Computed values

At the hybrid DFT (HSE06) level, a vacancy on the C site near the interface of SiO2 on the polar faces of 4H-polytype SiC, model 3 (z = 0.7 Å on the 4H-SiC side of interface 2 (C-face (000-1) 4H-SiC against SiO2), bonded to 4 Si atoms) (remark: one site in one model) shows a total spin magnetic moment (q = +1) of 1 μ_B, a d_min(Si–Si) across the vacancy, q = +1 of 2.75 angstrom and a Hirshfeld spin on the main spin-bearing atom, Si, q = +1 of 0.28 μ_B.